Calculated properties

At the r2SCAN level, TiTaN (P3m1) (remark: metallic, and in good metals electrons carry most of the heat) shows an electronic contribution to the thermal conductivity at 300 K (Wiedemann–Franz law) of 38 W/m-K, a bulk-to-shear modulus ratio of 1.87, a speed of sound (longitudinal) of 6.37 km/s, a transverse wave speed cT of 3.56 km/s, a Debye sound velocity vD of 3.96 km/s, a θ_Debye of 505 K and an amorphous limit of the lattice thermal conductivity of 1.4 W/m-K.
At the r²SCAN+rVV10 level, C2HO2Br3 (C2/c) shows a me* at 3° from the (100) plane normal of 2.0 m_0, an electron effective mass along b of 5.0 m_0 and an electron mass 3° off the c-axis of 7.4 m_0.
According to r2SCAN, Mg2Ni3Ga (P6_3/mmc) has a nickel 3d density of states at the Fermi energy per eV per nickel atom of 0.52, a gallium 4s density of states at the Fermi energy per eV per gallium atom of 0.12 and a gallium 4p density of states at the Fermi energy per eV per gallium atom of 0.36.
At the r²SCAN+U level, NiTe4O12 (P1) shows an elastic constant C45 of 0.9 GPa, an elastic constant C46 of 4.1 GPa and an elastic constant C56 of -4.2 GPa.